1. Ge₂₈Ga₂₅Se₃₃Te₁₄ glass: DFT (r2SCAN) (remark: a learned potential made the glass) static dielectric constant 19.179
2. Ge₃₆As₂₉Se₃₅ glass: DFT (r2SCAN) (remark: a learned potential made the glass) static dielectric constant 14.280
3. amorphous Si50P22B17Zr11 oxide: DFT (r2SCAN) (remark: a learned potential made the glass) static dielectric constant 4.995
4. Si₁₁B₃₉N₂₇H₂₃ glass (density 2.801 g/cm³): DFT (r2SCAN) (remark: a learned potential made the glass) static dielectric constant 10.195
5. 48.6Al₂O₃-23.9B₂O₃-11Na₂O-16.5SiO₂ glass (mol%): DFT (r2SCAN) (remark: a learned potential made the glass) static dielectric constant 6.442
6. Si₀.₆₁Ba₀.₂₆La₀.₁₃O₁.₃₆₈N₀.₂₀₄ glass: DFT (r2SCAN) (remark: a learned potential made the glass) static dielectric constant 10.288
7. 86.9Ta₂O₅-13.1WO₃ glass (mol%): DFT (r2SCAN) (remark: a learned potential made the glass) static dielectric constant 19.524
8. 60HfO₂-26TiO₂-14ZrO₂ glass (mol%): DFT (r2SCAN) (remark: a learned potential made the glass) static dielectric constant 20.869